Computed values

Q: What does LAK on r²SCAN geometries give for an O atom (bonded to 2 In and 1 Ga at 1.83 to 2.10 Å) in non-crystalline InGaZnO<sub>4</sub> (defect-free quenched configuration #6) (remark: such values missed their lab check; a learned potential made the glass)?
A: The quadrupole coupling C_Q of ¹⁷O is 3.58 MHz.

Q: What does LDA on r²SCAN+rVV10 geometries give for the RuO<sub>2</sub>/o-Hf<sub>0.5</sub>Zr<sub>0.5</sub>O<sub>2</sub>/RuO<sub>2</sub> stack in short circuit ((001)-oriented Pca2_1 film, O-terminated (100) electrodes) (8 cation planes thick, ordered alloy, rutile RuO2 strained to fit the film, abrupt single-domain model, polarization counted from cubic fluorite) (remark: the same calculation in HSE06 missed its lab check; sensitive to spin; the film became distorted at an interface)?
A: The electron barrier (interface that the polarization points away from) is 3.17 eV, the electron barrier (interface that the polarization points toward) is 1.71 eV, the hole barrier (interface that the polarization points away from) is 0.79 eV and the hole barrier (interface that the polarization points toward) is 2.25 eV.

Task: estimate the PBEsol + Boltzmann transport with a constant mean free path result for Ge<sub>2</sub>InLa<sub>2</sub> in P4/mbm, No. 127 (cell and coordinates from the r²SCAN meta-GGA) (remark: the same calculation in r2SCAN missed its lab check; the mean Hall coefficient's sign depends on the scattering that is assumed; so anisotropic that a polycrystal's value can lie far from the mean).
Answer: apparent carrier density from the size of the mean Hall coefficient at 295 K 4.51 ×10²² cm⁻³ and Hall mobility at 295 K per nm of mean free path 0.598 cm²/(V s)

Task: estimate the harmonic transition-state theory on r²SCAN+rVV10//rev-vdW-DF2 result for the reaction Al(N(CH3)2)F* → Al(N(CH3)2)* + F* on Al-terminated RuAl(100) (remark: the same calculation in rev-vdW-DF2 missed its lab check on barriers).
Answer: log10 of the forward rate constant in s⁻¹ (200 °C) 3.1, log10 of the forward rate constant in s⁻¹ (300 °C) 4.9, log10 of the forward rate constant in s⁻¹ (400 °C) 6.1 and log10 of the backward rate constant in s⁻¹ (300 °C, per site at unit coverages) 8.8

Task: estimate the BEEF-vdW on rev-vdW-DF2 geometries result for an ordered monolayer of the thiol C11H24S (R-SH → RS* + ½ H2, R = undecyl) on pristine Au(111) (4.58 molecules/nm², 1 per cell) (remark: this kind of calculation missed its lab check; without the metal adatoms that real thiolates bind; such changes were mostly too negative; without the herringbone reconstruction).
Answer: change in work function on coating -1.28 eV

Q: What does BEEF-vdW + harmonic transition-state theory on rescaled rev-vdW-DF2 geometries and vibrations give for H penetration into Pt(111) (H coverage 2.1 atoms/nm², from the most stable surface site to the most stable subsurface site up to 2.15 Å deep, tunneling neglected)?
A: The log10 of the rate constant in s⁻¹ (200 °C) is 4.8, the log10 of the rate constant in s⁻¹ (300 °C) is 6.3 and the log10 of the rate constant in s⁻¹ (400 °C) is 7.3.

Q: What does scalar-relativistic CCSD(T) give for an isolated pair of neutral Te and Os atoms (lowest electronic state found, relative to the separate atoms) (remark: not checked against measurements)?
A: The interaction energy (1 Å apart) is 313.7 eV and the interaction energy (1.1 Å apart) is 202.0 eV.

Q: What does r²SCAN+rVV10 give for a Cl atom (bonded to Si; accepting an H bond from O; one of 2 alike) of intact adsorbed SiCl2 on hydroxyl-covered (0001) face of alpha-Al<sub>2</sub>O<sub>3</sub> bearing 15.3 bridged OH groups per square nanometre (adsorption density 0.73 nm⁻²)?
A: The bond length Cl-Si is 2.17 Å, the hydrogen-bond length from H to its acceptor (accepted from O) is 2.32 Å and the height above the adsorbate-free surface's top heavy atom is 2.7 Å.

Q: What does CCSD(T)//PBE0-D3(BJ) give for the gas-phase reaction AlMe2Et → AlHMe2 + C2H4 (remark: not checked against measurements)?
A: The reaction enthalpy at 298 K is 115.0 kJ/mol.

Q: What does harmonic transition-state theory on rev-vdW-DF2 give for C<sub>2</sub>H<sub>4</sub>* → 2 CH<sub>2</sub>* on N/Ti-terminated TiN(100) (remark: this method missed its lab check on barriers)?
A: The log10 of the forward rate constant in s⁻¹ (200 °C) is -15.4, the log10 of the forward rate constant in s⁻¹ (300 °C) is -10.6, the log10 of the forward rate constant in s⁻¹ (400 °C) is -7.2, the log10 of the backward rate constant in s⁻¹ (300 °C, per site at unit coverages) is 6.4 and the log10 of the reaction probability per collision from the gas (300 °C) is -22.5.

Q: What does RPBE give for a perfect crystal of fcc Rh (minimal cell that admits no slip, under tension along the (111) plane normal at 0 K, no transverse strain or shear, positive stress means tension)?
A: The normal stress (at 30% strain) is 31.8 GPa.

Q: What does PBEsol on rescaled r²SCAN geometries give for a free-standing 0.42 nm thick (110) film of IrAl in Pm-3m (2 atomic layers, 300 K, current along [1-10]) (remark: not checked against measurements)?
A: The ballistic conductance per width is 7.49 G₀/nm, the ballistic conductance per cross-sectional area is 1.37 ×10¹⁵ S/m², the ratio to the bulk's ballistic conductance per area is 4.28 and the ratio to the bulk's conductivity (at the same constant relaxation time) is 3.19.

Q: What does r²SCAN+rVV10 give for a Zr atom (bonded to 4 I, and to 3 Cu of the surface) of intact adsorbed ZrI4 on pristine Cu(111) (adsorption density 1.14 nm⁻²)?
A: The shortest bond length Zr-I is 2.87 Å, the longest bond length Zr-I is 2.94 Å, the shortest bond length Zr-Cu (to the surface) is 2.40 Å, the longest bond length Zr-Cu (to the surface) is 3.23 Å and the height above the adsorbate-free surface's top heavy atom is 2.2 Å.

Q: What does transition-state theory on optB88-vdW//r²SCAN+rVV10 give for the reaction HfCp(NMe2)3 → Hf(C5H5)(NMe2)2* + NMe2* (HfCp(NMe2)3 = (cyclopentadienyl)tris(dimethylamido)hafnium) at a full inhibitor layer of acetic acid (bound by AcOH → C2H3O2* + ½ H2; 7.6 per nm²), less one molecule per cell, on bare Ru(0001) surface (1.57 nm² periodic slab, gas held at 10 Pa) (remark: not checked against measurements; from a constrained structure, not a true saddle; with estimated vibrations)?
A: The log10 of the rate constant of the reaction from the adsorbed state in s⁻¹ (250 °C) is -29.4.

Task: estimate the transition-state theory on r²SCAN+rVV10 (no better than guessing on published processes) result for the initial uptake of tetrakis(dimethylamido)hafnium after the inhibitor p-toluidine (100 Pa; a layer with a one-molecule gap in each cell wherever it stays) on bare W(110) versus amorphous Si3N4 with 4.3 NH2 and 4.3 NH per nm² (precursor at 10 Pa) (remark: this method missed its lab check on sticking probabilities; first steps on ideal surfaces, not a film's selectivity; one patch of a glass that a learned potential made; the slab has a lower form; this approach missed its lab check on selectivity; uptake on W(110) may be too low).
Answer: log10 of the uptake rate on W(110) over that on Si3N4 (150 °C) 0.5, log10 of the uptake rate on W(110) over that on Si3N4 (250 °C) 0.2 and log10 of the uptake rate on W(110) over that on Si3N4 (350 °C) 0.1

Task: estimate the DFT (r2SCAN) result for an O atom (of a hydroxyl; neighbours In at 2.22 Å (which has 6 O), In at 2.28 Å (5 O), In at 2.30 Å (5 O); H at 1.007 Å; 1.01 Å from the defect) at interstitial H (charge +1; as a hydroxyl; nearest metals In at 2.7 Å, Ga at 2.7 Å, In at 2.7 Å, In at 2.8 Å and In at 2.9 Å) in a-InGaZnO (In:Ga:Zn = 4:1:1) (remark: such values missed their lab check; a learned potential made the glass).
Answer: quadrupole coupling C_Q of ¹⁷O -4.10 MHz and field-gradient asymmetry η 0.73